First-principles data

Calculations on the Fm-3m NdSe (100)/P21/m V2O5 (001) interface with r2SCAN+rVV10 with HSE06 band edges (remark: this method failed a lab check: a barrier's change between two metals on one substrate; 4f levels left out) yield an electron Schottky barrier of 0.28 eV and a hole Schottky barrier of 2.55 eV.
With a dielectric-dependent hybrid + SOC, we obtain for the PbSnO3/Sr0.5Ca0.5Zr0.5Sn0.5O3 heterojunction on PbSnO3(001) (remark: this method failed a lab check: barrier for electrons) a band offset CBM(Sr0.5Ca0.5Zr0.5Sn0.5O3) − CBM(PbSnO3) of 2.263 eV.
Calculations on the Ga impurity in HCP Co at T = 750 K with r2SCAN yield a free energy of grain boundary segregation of -0.095 eV, a most negative segregation energy of -0.233 eV and a lattice volume expansion per solute atom of 3.021 Å³.
With r2SCAN+rVV10 with HSE06 band edges, we obtain for the P63mc BeO (10-10)/P63mc AlN (10-10) interface a band offset VBM(BeO) − VBM(AlN) of -1.86 eV and a band offset CBM(BeO) − CBM(AlN) of 2.09 eV.
With r2SCAN+rVV10 with HSE06 band edges, we obtain for the P-6m2 NbN (10-10)/F-43m ErNiSb (110) interface (remark: this method failed a lab check: a barrier's change between two metals on one substrate; 4f levels left out) an electron Schottky barrier of 0.21 eV and a hole Schottky barrier of 0.19 eV.
Calculations on Pnma SrRuO3 (100) grown on Pnma LaCrO3 (100) with r2SCAN+rVV10 yield a d_min (film–substrate) of 1.97 Å and an interfacial dipole shift of 0.33 eV.
With r2SCAN, we obtain for crystalline NbYC2 on amorphous HfO2 with 2 O/nm² between them (remark: a learned potential made the glass) a work function of the separated electrode of 4.038 eV and an ideal work of separation with unrelaxed surfaces of 3.220 J m-2.
With r2SCAN+rVV10 with HSE06 band edges, we obtain for monolayer PbI2 on Ti(10-10) (remark: the sheet didn't stay whole; this method failed a lab check: a barrier's change between two contacts, against spectra) a hole Schottky barrier of 1.885 eV.
Calculations on R-3m KHoS2(0001) on Pnma Ca2GeO4(101) with r2SCAN+rVV10 yield an ideal work of separation of 1.16 J m-2, a d_min (film–substrate) of 2.44 Å and an interfacial dipole shift of -1.30 eV.
Calculations on the Cr3Si/Si (100) contact, with H segregated at the interface with r2SCAN yield an energy per unit interface area of 1.76 J m-2.
With r2SCAN+rVV10 with dielectric-dependent hybrid r2SCAN band edges, we obtain for F-43m BeTe(110) on P-4m2 Si3Ge(112) [diamond structure (110)], fit 3 (remark: this method missed its lab check) a band offset VBM(BeTe) − VBM(Si3Ge) of -0.70 eV and a band offset CBM(BeTe) − CBM(Si3Ge) of 1.22 eV.
With r2SCAN, we obtain for Ge→Al substitution at the NiGe(001)/Ge(001) junction interface (1.03×10¹⁴ per cm²) (remark: the Fermi level reaches a band edge; an idealized interface; this method failed its lab check) an electron Schottky barrier height of 0.38 eV and a barrier height for hole injection from the contact of -0.03 eV.